monoclinic Ba2Sb2O5 (space group P2_1/c), -1% equibiaxial strain in (001)
functional: PBE
remark: doubtful
harmonic mean of the directional hole effective masses: 1.280 m_0

NaSbOSe (space group R3m)
functional: WC
harmonic mean of the directional hole effective masses: 1.146 m_0

rock-salt NaBr (space group Fm-3m), at 3 GPa
functional: PBE
harmonic mean of the directional hole effective masses: 0.889 m_0

low cristobalite (SiO2)
functional: PBEsol+D3(BJ)
harmonic mean of the directional hole effective masses: 1.771 m_0

trigonal GeSi5C6 (space group P3m1)
functional: GFN1-xTB (tight binding)
harmonic mean of the directional hole effective masses: 0.694 m_0

rhombohedral Bi2FeAlO6 (space group R3)
functional: LAK
remark: not the ground state; doubtful
harmonic mean of the directional hole effective masses: 2.470 m_0

tetragonal ordered Zr0.5Ti0.5O2 (space group P-4m2), at 5 GPa
functional: r²SCAN
remark: doubtful
harmonic mean of the directional hole effective masses: 1.205 m_0

NaNbO3 (space group R3c), -0.75% uniaxial strain along [0001]
functional: PBE
remark: doubtful
harmonic mean of the directional hole effective masses: 3.003 m_0

CaBaHf2O6 (space group Amm2)
functional: PBE
remark: doubtful
harmonic mean of the directional hole effective masses: 2.024 m_0

Ti4N4SO (space group Cm), +2.25% shear strain between [001] and [010]
functional: PBE
harmonic mean of the directional hole effective masses: 3.285 m_0

orthorhombic CrO3 (space group Ama2), +2% axial strain in the [100] direction
functional: LDA
remark: doubtful
harmonic mean of the directional hole effective masses: 2.078 m_0

trigonal BeZnSeTe (space group P3m1), -3% equibiaxial strain in (0001)
functional: RPBE
harmonic mean of the directional hole effective masses: 0.300 m_0

InGaN2 (space group Pmn21)
functional: PBEsol
remark: doubtful
harmonic mean of the directional hole effective masses: 0.127 m_0

In3Sc5N8 (space group P3m1)
functional: PBEsol
harmonic mean of the directional hole effective masses: 0.251 m_0

monoclinic NaMgGaO3 (space group C2/c)
functional: PBEsol
harmonic mean of the directional hole effective masses: 2.270 m_0

orthorhombic NaGeNO (space group Pca2_1)
functional: PBE
remark: doubtful
harmonic mean of the directional hole effective masses: 3.040 m_0